| formula | symmetry | system | functional | remark | result |
|---|---|---|---|---|---|
| ScCo4Al8 | I4/mmm | neutral Al-on-Co antisite, 26-atom cell | PBEsol | doubtful: it relaxed to a cell whose proportions differ from the given one's by over 8% | electronic DOS in a window of about ±0.4 eV centered on the Fermi energy 0.566 states/eV per atom |
| Al4 Cu1 Ti5 | P4/mmm, tetragonal | neutral vacancy on the Al sublattice (V_Al) (site 1 of 2), 40-atom cell | r²SCAN+rVV10 | - | electronic DOS in a window of about ±0.4 eV centered on the Fermi energy 0.852 states/eV per atom |
| La6PtSe5 | C2/m | - | GAM | - | electronic DOS in a window of about ±0.4 eV centered on the Fermi energy 1.231 states/eV per atom |
| Ca4PdIn | C2/c | - | SOGGA | - | electronic DOS in a window of about ±0.4 eV centered on the Fermi energy 0.683 states/eV per atom |
| Al9 Ba1 Ni2 | P6/mmm, hexagonal | Zn dopant on an Al site (Zn_Al) (2-fold site), 1 in 18 | PBEsol | - | electronic DOS in a window of about ±0.4 eV centered on the Fermi energy 0.314 states/eV per atom |
| Co | Fm-3m | Pb substituting for Co, 1 in 27 | r²SCAN | - | electronic DOS in a window of about ±0.4 eV centered on the Fermi energy 0.786 states/eV per atom; DOS spin polarization near EF -70.07 %; maximum local spin moment 1.872 μB |
| Pd1 Ta1 | P4/nmm, tetragonal | - | LAK | - | electronic DOS in a window of about ±0.4 eV centered on the Fermi energy 0.511 states/eV per atom |
| C4 Ta2 W1 Zr1 | P-1, triclinic | - | HSE06 | - | electronic DOS in a window of about ±0.4 eV centered on the Fermi energy 0.293 states/eV per atom |
| Mg3Rh3In | R-3m | Ir substituting for Rh, 1 in 12 | PBEsol | - | electronic DOS in a window of about ±0.4 eV centered on the Fermi energy 0.308 states/eV per atom |
| ordered Zr0.25Ti0.75Pd3 | P4/mmm, tetragonal | neutral vacancy on the Pd sublattice (V_Pd) (site 4 of 5), 32-atom cell | r²SCAN | doubtful: the average over energy may be far from the value at the Fermi level itself, and can even change the other way | electronic DOS in a window of about ±0.4 eV centered on the Fermi energy 0.768 states/eV per atom |
| Ti2Ir3Rh3 | P-6m2 | Ta substituting for Ti (site 2 of 2), 1 in 6 | HISS | - | electronic DOS in a window of about ±0.4 eV centered on the Fermi energy 0.535 states/eV per atom |
| La1 N2 W1 | C2/m, monoclinic | - | r²SCAN | - | electronic DOS in a window of about ±0.4 eV centered on the Fermi energy 0.324 states/eV per atom; Voigt–Reuss–Hill shear modulus 125.0 GPa; VRH Young's modulus 310.0 GPa; Poisson's ratio from the Hill-averaged bulk and shear moduli 0.240; longitudinal acoustic velocity (polycrystalline average) 6.019 km/s; transverse acoustic velocity vT in polycrystalline form 3.519 km/s |
| Ag1 Ga1 Pt2 | P4/mmm, tetragonal | Si dopant on a Ga site (Si_Ga), 1 in 8 | r²SCAN | - | electronic DOS in a window of about ±0.4 eV centered on the Fermi energy 0.243 states/eV per atom |
| Ir1 Ta1 | Pmma, orthorhombic | Nb dopant on a Ta site (Nb_Ta) (site 2 of 2), 16.7% Nb | optB88-vdW | - | electronic DOS in a window of about ±0.4 eV centered on the Fermi energy 0.782 states/eV per atom |
| Ag1 Ca5 | C2/m, monoclinic | neutral vacancy on the Ca sublattice (V_Ca) (10-fold site), 36-atom cell | r²SCAN | - | electronic DOS in a window of about ±0.4 eV centered on the Fermi energy 0.996 states/eV per atom |
| Ir3 Nb1 | Pm-3m, cubic | Mg dopant on an Ir site (Mg_Ir), 8.33% Mg | LDA | - | electronic DOS in a window of about ±0.4 eV centered on the Fermi energy 0.470 states/eV per atom |